formula & symmetry & method & remark & net spin moment [μB/atom] \\
\hline
Ti(SeO3)(SeO4) & P3 & r²SCAN+rVV10 & - & 0.00 \\
holmium ruthenium phosphide HoRu₂P₂ & I4/mmm & DFT (r2SCAN) & 4f moments left out & 0.00 \\
Sc4AsS3 & I4/mmm & DFT (r2SCAN) & - & 0.00 \\
LiLaBr$_4$ & I4$_1$/a & r²SCAN+rVV10 & - & 0.00 \\
Ca2RhCuH6 & Fm-3m & DFT (r2SCAN) & - & 0.00 \\
NbGaAl2 & I4/mmm & DFT (r2SCAN) & - & 0.00 \\
BiClF$_2$ & P$\bar{3}$m1 & DFT (r2SCAN) & - & 0.00 \\
CaTaN$_2$ & Pmmn & DFT (r2SCAN) & - & 0.00 \\
Heusler Ru2TaGa & Fm-3m & DFT (r2SCAN) & - & 0.00 \\
KCu2S2 & Pnnm & rev-vdW-DF2 & - & 0.00 \\
Li$_3$NiUO$_5$ & Cm & DFT (r2SCAN) & - & 0.00 \\
AsKP₂Zn₄ & R-3m & DFT (r2SCAN) & - & 0.00 \\
GeSi$_2$N$_4$ & P2$_1$/m & hybrid DFT (HSE06) & - & 0.00 \\
NiGe3P4 & P-43m & r²SCAN+rVV10 & - & 0.00 \\
NaCuH$_3$ & I4/mmm & DFT (r2SCAN) & - & 0.00 \\
YGaS$_3$ & R3m & r²SCAN+rVV10 & - & 0.00 \\
BaS & Cmcm & DFT (r2SCAN) & - & 0.00 \\
KAg$_6$BiO$_8$ & Pm$\bar{3}$ & DFT (r2SCAN) & - & 0.00 \\
CaPO$_3$F & P2$_1$/m & DFT (r2SCAN) & - & 0.00 \\
Cs$_2$TlBiCl$_6$ & R$\bar{3}$ & r²SCAN+rVV10 & - & 0.00 \\
Li$_4$Ge$_5$O$_{12}$ & I2$_1$2$_1$2$_1$ & DFT (r2SCAN) & - & 0.00 \\
CaCdN & P4/nmm & DFT (r2SCAN) & - & 0.00 \\
BaCeF$_6$ & R$\bar{3}$ & DFT (r2SCAN) & - & 0.00 \\
Ag$_2$HgAl$_2$Se$_5$ & C2 & DFT (r2SCAN) & - & 0.00 \\